{"compound": "interstitial fluorine just below the iridium (111) surface", "system": "the most weakly bound atom of an adsorbed layer of 5.2 F atoms/nm² (3 per cell), with the others left on the surface, most stable site 2.15 to 4.3 Å deep", "method": "rev-vdW-DF2", "remark": "metastable, as a structure with a displaced host atom lies over 1 eV lower", "height of F above the clean surface's top atoms [Å]": -3.51, "distance from F to the nearest Ir [Å]": 1.99, "distance from F to the nearest other F of the layer [Å]": 6.47, "Bader charge of F [e]": -0.62}
{"compound": "α-quartz silica", "system": "Si-site Zr, charge -1, spin 1/2, about C2 symmetry, nucleus: Zr with 4 O at 2.00 to 2.02 Å, part of the defect and with the most spin", "method": "hybrid DFT (HSE06)", "remark": "hardly checked against measurements for such a metal; a lower, rearranged state exists; much of the isotropic part may be the PAW potential's error; the isotropic part is numerically unsure by about 3 MHz; the orbital term is left out, and may be large; the isotropic part lacks core polarization", "principal ⁹¹Zr hyperfine value (smallest in size) [MHz]": -283, "principal ⁹¹Zr hyperfine value (middle in size) [MHz]": -287, "principal ⁹¹Zr hyperfine value (largest in size) [MHz]": -304}
{"compound": "interfacial O in the Rh(111)/N-TaN(0001) coincidence interface (N-terminated TaN, WC structure type)", "system": "one solute atom per 1.00 nm², matched at 16:13 surface cells, rotated by 13.9°, TaN strained by 1.5% and 1.5%", "method": "RPBE", "remark": "the same calculation in r2SCAN missed its lab check; an idealized interface, with no sites tried inside the TaN; the fracture surfaces are metastable", "Rice-Wang change in the work of separation per solute atom (negative if embrittling) (solute on the Rh fracture surface) [eV]": -1.85}
{"compound": "amorphous In2O3 (a-In2O3)", "system": "O atom (neighbours In at 2.13 Å (which has 5 O), In at 2.24 Å (5 O), In at 2.29 Å (5 O), In at 2.52 Å (6 O); 2.71 Å from the defect) at an O vacancy (charge +2; the missing O was bonded to 3 In; nearest metals In at 2.2 Å, In at 2.4 Å, In at 2.6 Å, In at 3.2 Å and In at 3.6 Å)", "method": "DFT (r2SCAN)", "remark": "such values missed their lab check; a learned potential made the glass", "quadrupole coupling C_Q of ¹⁷O [MHz]": -3.41, "field-gradient asymmetry η": 0.83}
{"compound": "hydrogen–scandium neutral-atom pair in isolation", "system": "lowest electronic state found, spin-unrestricted", "method": "scalar-relativistic Hartree-Fock", "remark": "unlike r2SCAN's", "net number of unpaired spins (0.05 Å apart)": 2, "net number of unpaired spins (0.07 Å apart)": 2, "net number of unpaired spins (0.1 Å apart)": 2, "net number of unpaired spins (0.125 Å apart)": 2, "net number of unpaired spins (0.2 Å apart)": 0.00, "net number of unpaired spins (0.25 Å apart)": 0.00}
{"compound": "the aqueous half-reaction [RuF6]²⁻ + e⁻ ⇌ [RuF6]³⁻", "method": "LC-ωPBE-D3(BJ)/SMD//B3LYP-D4 with no outer waters and a literature proton hydration energy", "remark": "the same calculation in ωB97M-V/SMD missed its lab check; the method's mean absolute error on like measurements is 0.44 V", "standard reduction potential vs SHE [V]": -0.43}
{"compound": "OSG (SiCOH) with two methyl groups per three Si atoms (modeled as Si27C18O45H54)", "system": "one NH3 molecule, at one cell's bottleneck, centred 2.18 Å from the nearest atom of the undisturbed glass, closest contact H to H 2.12 Å", "method": "r²SCAN+rVV10", "remark": "not checked against measurements; the glass is a bond-switching model", "barrier to permeation (highest point of the easiest path through the glass, relative to the free gas) [eV]": -0.19, "barrier to diffusion (highest point of the easiest path through the glass, relative to the lowest site) [eV]": 0.16, "zero-point correction to the barrier to permeation [eV]": 0.06}
{"compound": "Ir3Li", "space_group": "Imm2", "system": "r2SCAN structure, axes a < c < b", "method": "r²SCAN with spin–orbit coupling + Boltzmann transport with a constant relaxation time", "remark": "the same calculation in r2SCAN missed its lab check on Hall coefficients for a constant mean free path", "ordinary weak-field Hall coefficient at 295 K (negative if electron-like) (field along a) [×10⁻¹⁰ m³/C]": 1.95, "ordinary weak-field Hall coefficient at 295 K (negative if electron-like) (field along b) [×10⁻¹⁰ m³/C]": 0.874, "ordinary weak-field Hall coefficient at 295 K (negative if electron-like) (field along c) [×10⁻¹⁰ m³/C]": 2.07, "ordinary weak-field Hall coefficient at 295 K (negative if electron-like) (averaged over directions) [×10⁻¹⁰ m³/C]": 1.63}
{"compound": "bare Cu(111)", "system": "bis(ethylcyclopentadienyl)ruthenium adsorbed on a full inhibitor layer of methanesulfonic acid (bound by MeSO3H → CH3SO3* + ½ H2; 5.4 per nm²), 1.48 nm² cell", "method": "rev-vdW-DF2//r²SCAN+rVV10", "remark": "not checked against measurements; the reference layer relaxed to a lower form", "molecular adsorption energy (negative if bound) [eV]": -0.58}
{"compound": "CoSi2", "space_group": "Fm-3m", "system": "free-standing 1.23 nm thick (111) film, 12 atomic layers, both faces Si-terminated and cut 0.77 Å above the next Co layer, with 8.2 Cl atoms/nm² adsorbed in an ordered layer on the top face, 300 K, current along [10-1], by projection on atomic spheres", "method": "DFT (r2SCAN)", "share of the ballistic conductance (layer 12 from the top, Si) [%]": 4.6}
{"compound": "rock salt AlN with Zn on 8.33% of the cation sites and V on 4.17% of the cation sites", "system": "stress-free, one quasi-random Al42Zn4V2N48 cell", "method": "DFT (r2SCAN)", "remark": "not checked against measurements", "lattice constant a [Å]": 4.072}
{"compound": "W/o-Hf0.5Zr0.5O2/W stack in short circuit ((001)-oriented Pca2_1 film, (110)-oriented metal)", "system": "8 cation planes thick, ordered alloy, bcc W strained to fit the film, abrupt single-domain model, polarization counted from cubic fluorite", "method": "r²SCAN+rVV10", "remark": "not checked against measurements", "lower principal strain of the electrode to fit the film (positive if tensile) [%]": 0.3, "higher principal strain of the electrode to fit the film (positive if tensile) [%]": 2.1}
{"compound": "the reaction CCC(CH2)CO* → CH2CCC* + CO* on Ru(10-15)", "method": "rev-vdW-DF2", "remark": "not checked against measurements", "reaction energy (each species adsorbed separately) [eV]": -0.39}
{"compound": "tungsten", "space_group": "Im-3m", "system": "isolated 3.01 nm thick (100) slab, 19 atomic layers, 300 K, current along [011]", "method": "RPBE on rescaled r²SCAN geometries", "remark": "not checked against measurements", "ballistic conductance per width (Fermi level shifted by -0.2 eV) [G₀/nm]": 24.0, "ballistic conductance per width (Fermi level shifted by -0.1 eV) [G₀/nm]": 25.1, "ballistic conductance per width (Fermi level shifted by +0.1 eV) [G₀/nm]": 25.8, "ballistic conductance per width (Fermi level shifted by +0.2 eV) [G₀/nm]": 25.6}
{"compound": "otherwise hydrogen-covered 4H-SiC(11-20)", "system": "reaction NH3(g) → NH2* + H* (dissociative adsorption; NH2 goes to the Si atom and H to the C atom) at two bonded surface atoms (bare Si and bare C), 1.07 nm² cell", "method": "ωB97M-V//r²SCAN+rVV10", "remark": "r2SCAN+rVV10 missed its lab check on barriers", "activation barrier (from the adsorbed state) [eV]": 0.64, "transition-state energy (relative to the separated reactants) [eV]": -0.95, "reverse barrier [eV]": 2.62}
{"compound": "interstitially incorporated Mg in amorphous Al3O3N", "system": "Fermi level at mid-gap", "method": "DFT (r2SCAN)", "remark": "not checked against measurements; a learned potential made the glass", "most stable charge state [e]": 2}
{"compound": "reaction [Ge(OH)4] + C2H5NO2 ⇌ [Ge(C2H4NO2)(OH)3(H2O)] in aqueous solution", "system": "ligand, in any protonation state: glycinate", "method": "PBE0-D3(BJ)/SMD//B3LYP-D4 with 12 explicit outer waters", "remark": "not checked against measurements, and ωB97M-V/SMD's mean absolute error on binding constants is 1.8 log units", "log10 of the equilibrium constant at 25 °C": -1.9}
{"compound": "release of one mole of TaCl4F gas from 1/4 mol of crystalline Ta4Cl16F4", "system": "molecular crystal, space group I-4, 1 formula unit per primitive cell", "method": "r²SCAN-D4//rev-vdW-DF2", "remark": "the same calculation in rev-vdW-DF2 missed its lab check on differences between like compounds", "static sublimation energy (no vibrations) [kJ/mol]": 88.1, "sublimation enthalpy at 298 K [kJ/mol]": 83.5}
{"compound": "bare Mo(110) surface", "system": "Cl atom (bonded to 3 Mo of the surface; one of 2 alike) of reacted TiCl4 (split into Cl2Ti (on Mo) and 2 × Cl (on Mo)), coverage 0.89 per nm²", "method": "PBEsol ΔSCF on r²SCAN+rVV10 geometries", "remark": "not checked against measurements; other products may be lower", "core-level Cl 2p3/2 binding-energy shift (relative to Cl bonded to Ti in gaseous TiCl4, after adding the adsorbate-free surface's work function) [eV]": -1.77}
{"compound": "a-InGaZnO (In:Ga:Zn = 1:2:1)", "system": "In atom (neighbours O at 2.07, 2.07, 2.13, 2.22, 2.40 and 2.47 Å; nearest metal Ga at 3.11 Å; 4.64 Å from the defect) at an O vacancy (charge +1; the missing O was bonded to 1 In and 2 Ga; nearest metals Ga at 1.6 Å, Ga at 2.8 Å, In at 2.8 Å, In at 2.9 Å and Zn at 3.2 Å)", "method": "HSE06 on r²SCAN geometries", "remark": "not checked against measurements; a learned potential made the glass; this method's Ga and In couplings were 30 to 70% too small in two measured radicals; the isotropic part lacks core polarization; this form is never the stable one in HSE06", "isotropic ¹¹⁵In hyperfine coupling [MHz]": 137, "principal ¹¹⁵In hyperfine value (smallest in size) [MHz]": 136, "principal ¹¹⁵In hyperfine value (middle in size) [MHz]": 136, "principal ¹¹⁵In hyperfine value (largest in size) [MHz]": 139}
{"compound": "SiClF(a) → SiCl(a) + F(a) on the Si-terminated (110) face of Mo3Si", "method": "rev-vdW-DF2", "remark": "not checked against measurements", "reaction energy (each species adsorbed separately) [eV]": 0.15}
{"compound": "amorphous TiO2 with 4.1×10¹⁴ OH/cm²", "system": "reaction O-H* + HfCl4 → O-HfCl3* + HCl at a full inhibitor layer of trimethoxy(propyl)silane (bound by Si(nPr)(OMe)3 + H* → SiC5H13O2* + CH4O; 2.0 per nm²), 1.46 nm² cell, gas at 10 Pa", "method": "transition-state theory on rev-vdW-DF2//r²SCAN+rVV10", "remark": "not checked against measurements; from a constrained structure, not a true saddle; one patch of a glass that a learned potential made; the rate leaves out the wait in a deeper state, so may be far too fast; the top may be a constrained point on the way into the layer; with estimated vibrations", "Arrhenius activation energy of the reaction from the adsorbed state (250 °C) [eV]": 0.97, "log10 of the rate constant of the reaction from the adsorbed state in s⁻¹ (250 °C)": 4.1, "log10 of the reaction probability per collision (250 °C)": -3.3}
{"compound": "Pca2₁ ZrO2 with 6.25% Al on cation sites, compensated by vacancies on 1.56% of O sites", "system": "(001) film at -1% biaxial strain, one quasi-random Zr30Al2O63 cell", "method": "HSE06 on r²SCAN+rVV10 geometries", "remark": "not checked against measurements", "calculated band gap (counting any defect levels) [eV]": 5.19}
{"compound": "the gas-phase dissociative electron attachment e⁻ + AlH2(PH3) → AlH2⁻ + PH3", "method": "CCSD(T)//ωB97X-D3(BJ)", "remark": "not checked against measurements", "thermochemical threshold energy at 0 K [eV]": -0.55}
{"compound": "amorphous Ga2O3 (a-Ga2O3)", "system": "Ga atom (neighbours O at 1.82, 1.83, 1.88 and 1.96 Å; nearest metal Ga at 3.16 Å; 2.49 Å from the defect) at interstitial H (charge +1; as a hydroxyl; nearest metals Ga at 2.5 Å, Ga at 2.7 Å, Ga at 2.8 Å, Ga at 2.8 Å and Ga at 2.8 Å)", "method": "HSE06 ΔSCF on r²SCAN geometries", "remark": "not checked against measurements; a learned potential made the glass; without the cell's charged background, about 0.2 eV higher per unit of positive charge", "core-level Ga 2p binding-energy shift (relative to its element's mean in the defect-free film) [eV]": 0.54}
{"compound": "fluorine substituting for oxygen in amorphous indium gallium zinc oxide (In:Ga:Zn = 2:1:3)", "system": "at an O site originally bonded to Ga at 1.86 Å, Zn at 1.99 Å, Zn at 2.07 Å, In at 2.24 Å", "method": "hybrid DFT (HSE06)", "remark": "a learned potential made the glass; not checked against measurements; one site in one model", "reaction energy of filling the O vacancy (negative if favourable) (from ½F2, charge 0 when empty and +1 when filled, Fermi level at the conduction band minimum) [eV]": -3.42}
{"compound": "gas-phase reaction cyclo[C(CH2CH3)CH2CH2CH2CH] → cyclo[C(CH2CH3)CHCH2CHCH] + H2", "method": "optB88-vdW//PBE0-D3(BJ)", "remark": "the same calculation in ωB97M-V missed its lab check on main-group barriers", "activation enthalpy at 298 K (one step) [kJ/mol]": 214.5}
{"compound": "model 3 of the SiO2/Si(001) interface", "system": "Si dangling bond (backed by three Si, a model of the Pb1 centre) near the interface, 1.0 Å into the Si from interface 1, total charge 0, reaction: Si• + H2 → Si-H + H", "method": "LC-ωPBE", "remark": "one path at one site in one model; the same calculation in HSE06 missed its lab check", "energy of the initial state relative to the neutral dangling bond alone and H2 in the gas [eV]": 0.14, "energy of the transition state relative to the neutral dangling bond alone and H2 in the gas [eV]": 1.33, "energy of the final state relative to the neutral dangling bond alone and H2 in the gas [eV]": 1.14, "reaction energy from separated reactants to separated products [eV]": 1.11}
{"compound": "a-InGaZnO (In:Ga:Zn = 1:1:2)", "system": "O atom (bonded to 1 In, 1 Ga and 2 Zn; 3.24 Å from the defect) at an O vacancy holding one H (charge +1; as H on metal; the missing O was bonded to 1 Ga and 2 Zn; nearest metals Ga at 1.8 Å, Zn at 2.0 Å, Zn at 2.5 Å, Zn at 3.5 Å and Zn at 3.7 Å)", "method": "DFT (r2SCAN)", "remark": "not checked against measurements; a learned potential made the glass; without the cell's charged background, about 0.2 eV higher per unit of positive charge; with the core hole its sign may differ", "initial-state O 1s binding-energy shift (relative to its element's mean in the defect-free film) [eV]": 0.01, "initial-state O 1s binding-energy shift (relative to the same atom without the defect) [eV]": 0.05}
{"compound": "V_O defect in the vicinity of the interface between HfO2/SiO2 and Si0.75Ge0.25(001) coherently strained to Si", "system": "2.6 Å into the amorphous SiO2 from interface 1, the upper (001) face of Si0.75Ge0.25 against SiO2, total charge +1, reaction: among the atoms of Si-H-Si, a step that breaks Si-H and forms O-H", "method": "hybrid DFT (HSE06)", "remark": "one path at one site in one model; a more direct path may be much lower; not checked against measurements", "forward barrier [eV]": 2.52, "reverse barrier [eV]": 1.37}
{"compound": "Si(100)-2×1 saturated with coadsorbed OH and H (one pair per dimer, all OH on one side of the row)", "system": "reaction O-H* + SiH3(NiPr2) → O-SiH3* + HNiPr2 (first ligand exchange), 1.18 nm² cell", "method": "r²SCAN+rVV10", "remark": "its k-points omit Γ, so the gap may be too wide", "lowest unoccupied level of the slab (after the step, with any gaseous product gone, relative to vacuum) [eV]": -3.43}
{"compound": "loss of a C atom from CH2C(C)O* to the Pt(111) surface, leaving CH2CO* + C*", "method": "optB88-vdW//rev-vdW-DF2", "remark": "not checked against measurements", "reaction energy (each species adsorbed separately) [eV]": -0.31}